DFT results

CuSr₂O₂Br₂ [#139], point defect Va_Br×, calculated in a cell of 35 atoms; PBE+D3(BJ); mean outward relaxation of the nearest neighbours around the defect: 0.058 angstrom; maximum host-atom displacement: 0.089 angstrom
nickel monosilicide(110) surface [#59], film 6.6 angstroms in thickness; PBEsol; calculated E_gap: 0.00 eV [measured: bulk NiSi (Pnma): band gap 0 eV (metallic, no gap)]
YScInN₃ (yttrium scandium indium nitride) [#156], (112̄0)-oriented surface, film 6.7 angstroms in thickness; HSE06; electron affinity: 2.51 eV
Mo₃TeSe₅, atomically thin sheet; SCAN (remark: doubtful: it includes the strain energy of another functional's geometry); mixing energy relative to isostructural MoTe₂ and MoSe₂ sheets: 6.812 meV atom⁻¹
hafnium(IV) silicate(010) surface [#65], film 6.5 angstroms in thickness; SevenNet-0 (machine-learned potential); E_surf: 0.93 J m-2
tetragonal Ni₂BaP₄, point defect La_Ba, site fraction 1/4; PBEsol; unit-cell edge length a: 6.512 angstrom; unit cell dimension c: 5.620 angstrom; average bond length at the dopant site (24 nearest neighbors): 3.463 angstrom; change in cell volume per atom: -1.374 %
intermetallic TiMo [#221], point defect Hf_Ti, site fraction 1/16; r²SCAN; unit-cell edge length a: 3.166 angstrom; average bond length at the dopant site (8 nearest neighbors): 2.804 angstrom; change in cell volume per atom: 1.007 %
R-diniobium pentoxide(100) surface, film 6.4 angstroms in thickness; PBEsol; VBM depth below vacuum: 5.80 eV [measured: Nb2O5 (phase not stated): ionisation energy 7.79 eV]
hexagonal close-packed elemental rhodium(101̄1) surface, film 12.3 angstroms in thickness; PBEsol; nearest-neighbor distance averaged over all atoms: 2.637 angstrom; film thickness (nucleus to nucleus): 10.46 angstrom; minimum interatomic distance: 2.613 angstrom
titanium orthosilicate [#150]; PBE; calculated E_gap: 3.54 eV
PtNiGe2 [Pmn21]; PBE; unit-cell edge length a: 3.650 angstrom; b: 5.578 angstrom; unit cell dimension c: 6.063 angstrom; mass density: 10.74 g cm⁻³; nearest-neighbor distance averaged over all atoms: 2.449 angstrom; minimum interatomic distance: 2.437 angstrom
Bi4Sb2Se6Te3, sheet; PBE+D3 (remark: doubtful: it includes the strain energy of another functional's geometry); mixing energy relative to isostructural Bi₂Se₂Te and Sb₂Se₂Te sheets: -2.036 meV atom⁻¹